Crystal & Space group & Case & Method & Result & experimental value \\
\hline
trigonal Li$_3$GdAs$_2$ & P$\bar{3}$m1, no. 164 & - & r2SCAN meta-GGA & density 5.11 g/cm³; energy above competing phases -9 meV/atom; cohesive energy 3.56 eV/atom & - \\
Co16Ru47Ga & Cm & - & r2SCAN meta-GGA & density 11.70 g/cm³; energy above competing phases 131 meV/atom; cohesive energy 5.73 eV/atom; states at Fermi level 0.93 per eV per atom & - \\
rhombohedral CuMg$_8$Al$_{15}$O$_{32}$ & R$\bar{3}$m, no. 166 & - & r2SCAN meta-GGA & density 3.67 g/cm³; energy above competing phases 1 meV/atom; cohesive energy 6.03 eV/atom & - \\
tetragonal Cu$_2$InGaS$_4$ & I$\bar{4}$2m, no. 121 & - & r²SCAN+rVV10 & density 4.66 g/cm³; energy above competing phases 3 meV/atom; cohesive energy 3.94 eV/atom & - \\
HfMn6Ge6 & P6/mmm & - & r2SCAN meta-GGA & density 8.58 g/cm³; energy above competing phases 8 meV/atom; cohesive energy 4.03 eV/atom; states at Fermi level 0.25 per eV per atom & - \\
Nb2Mo & I4/mmm & no spin & r2SCAN meta-GGA & density 9.11 g/cm³; cohesive energy 6.26 eV/atom; states at Fermi level 0.85 per eV per atom & - \\
orthorhombic SrCo$_2$Ga$_3$ & Cmcm, no. 63 & - & r2SCAN meta-GGA & density 6.69 g/cm³; energy above competing phases 31 meV/atom; cohesive energy 3.63 eV/atom; states at Fermi level 0.52 per eV per atom & - \\
TlCu3Se3 & R-3 & - & r2SCAN meta-GGA & density 6.65 g/cm³; energy above competing phases 29 meV/atom; cohesive energy 3.31 eV/atom; states at Fermi level 0.78 per eV per atom & - \\
MgMnO$_3$ ilmenite & - & - & r²SCAN+U & density 4.37 g/cm³; energy above competing phases -5 meV/atom & - \\
monoclinic Pt$_3$Bi$_4$Te$_2$ & C2/m, no. 12 & - & r²SCAN+D4 & density 11.65 g/cm³; energy above competing phases 23 meV/atom; states at Fermi level 0.40 per eV per atom & - \\
triclinic Zr$_7$TiO$_{16}$ & P1, no. 1 & - & r2SCAN meta-GGA & density 5.78 g/cm³; energy above competing phases 35 meV/atom; cohesive energy 7.40 eV/atom & - \\
NaGaSiO4 & P63 & - & r2SCAN meta-GGA & density 3.39 g/cm³; energy above competing phases -12 meV/atom; cohesive energy 5.37 eV/atom & - \\
hexagonal SrGa$_2$ (strontium digallide) & P6/mmm, no. 191 & - & r²SCAN+rVV10 & density 4.97 g/cm³; energy above competing phases -46 meV/atom; cohesive energy 3.27 eV/atom; states at Fermi level 0.39 per eV per atom & - \\
CaNiGe & Pnma & - & r2SCAN meta-GGA & density 5.33 g/cm³; energy above competing phases 47 meV/atom; cohesive energy 4.08 eV/atom; states at Fermi level 0.63 per eV per atom & - \\
otavite (cadmium carbonate) & R$\bar{3}$c, no. 167 & - & r²SCAN+rVV10 & density 5.05 g/cm³; energy above competing phases -192 meV/atom; cohesive energy 5.06 eV/atom & density = 5.0265 g/cm³ (calcite type (otavite), 299 K, X-ray diffraction) \\
tetragonal BaMn$_2$P$_2$ & I4/mmm, no. 139 & - & r2SCAN meta-GGA & density 4.82 g/cm³; energy above competing phases -229 meV/atom; cohesive energy 4.11 eV/atom & - \\
wolframite nickel(II) tungstate & - & - & r²SCAN+U & density 7.91 g/cm³; energy above competing phases -62 meV/atom & - \\
monoclinic HfV$_3$O$_9$ & P2$_1$/c, no. 14 & - & r²SCAN+U & density 4.42 g/cm³; energy above competing phases 48 meV/atom & - \\
tetragonal Ti$_{10}$CoSnSb$_4$ & I422, no. 97 & - & r2SCAN meta-GGA & density 6.63 g/cm³; energy above competing phases 12 meV/atom; cohesive energy 4.57 eV/atom; states at Fermi level 0.73 per eV per atom & - \\
trigonal FeCo$_4$Al & P3m1, no. 156 & - & r²SCAN+rVV10 & density 7.82 g/cm³; energy above competing phases 38 meV/atom; cohesive energy 4.99 eV/atom; states at Fermi level 0.63 per eV per atom & - \\
monoclinic K$_2$Ti$_3$O$_7$ & P2$_1$/m, no. 11 & - & r2SCAN meta-GGA & density 3.46 g/cm³; energy above competing phases -3 meV/atom; cohesive energy 6.01 eV/atom & - \\
tetragonal Zr$_4$SiTe$_2$ & I4/mcm, no. 140 & - & r2SCAN meta-GGA & density 6.85 g/cm³; energy above competing phases 34 meV/atom; cohesive energy 5.49 eV/atom; states at Fermi level 0.61 per eV per atom & - \\
orthorhombic GdRu$_2$Si & Cmcm, no. 63 & - & r2SCAN meta-GGA & density 8.94 g/cm³; energy above competing phases 40 meV/atom; cohesive energy 5.96 eV/atom; states at Fermi level 0.48 per eV per atom & - \\
cubic Fe$_2$IrSi & F$\bar{4}$3m, no. 216 & - & r2SCAN meta-GGA & density 11.31 g/cm³; energy above competing phases 29 meV/atom; cohesive energy 5.65 eV/atom; states at Fermi level 0.41 per eV per atom & - \\